Simulation summary

SnGeSi6 (Pm), +0.75% shear strain between [100] and [001] by CHGNet 0.3.0 (machine-learned potential) → E<sub>strain</sub> 0.031 meV atom⁻¹, stress in shear 0.070 GPa
BaSb2Te4 (R-3m) by rVV10 (remark: doubtful: the gap is so narrow that the bands may be inverted) → electron band mass 0.11 m_0